DFT results

crystal	system	functional	remark	result
unpassivated germanium (100) in the p(2×2) tilted-dimer structure	N atom (bonded to H and 2 C) of intact adsorbed pyrrole, surface coverage 0.78 nm⁻²	r2SCAN ΔSCF on r2SCAN+rVV10 geometries	not checked against measurements	initial-state part of the N 1s shift (relative to N bonded to H and 2 C in gaseous pyrrole) 1.64 eV
Ru(0001)-(1×1)-H with H in all fcc hollows	N atom (in C11H24HfN3, which has no bond to the surface; bonded to H, 2 C and Hf) of reacted HfCp(NMe2)3 (turned into C11H24HfN3 (with H from the slab, with no bond to the surface)), surface coverage 0.99 nm⁻²	r2SCAN ΔSCF on r2SCAN+rVV10 geometries	not checked against measurements; other products may be lower	initial-state part of the N 1s shift (relative to N bonded to 2 C and Hf in gaseous HfCp(NMe2)3, a mean over 3 such atoms, after adding the adsorbate-free surface's work function) 4.27 eV
bare Cu(111) surface	N atom (bonded to 3 C and Al) of intact adsorbed AlH3(NEtMe2), surface coverage 1.14 nm⁻²	r2SCAN ΔSCF on r2SCAN+rVV10 geometries	not checked against measurements; at best metastable, as a reacted form is lower	initial-state part of the N 1s shift (relative to N bonded to 3 C and Al in gaseous AlH3(NEtMe2), after adding the adsorbate-free surface's work function) 1.43 eV
hydroxylated (0001) slab of hexagonal La2O3 (OH coverage: 10.0 nm⁻²)	N atom (in C9H17N2Zr; bonded to 2 C and Zr; accepting an H bond from O; one of 2 alike) of the adsorbed product of the step O-H* + ZrCp(NMe2)3 → O-Zr(C5H5)(NMe2)2* + HNMe2, surface coverage 0.83 nm⁻²	r2SCAN ΔSCF on r2SCAN+rVV10 geometries	not checked against measurements; one of several forms of this termination; the surface is metastable, as it has a lower form; the product may have lower forms	initial-state part of the N 1s shift (relative to N bonded to 2 C and Zr in gaseous ZrCp(NMe2)3, a mean over 3 such atoms) -0.90 eV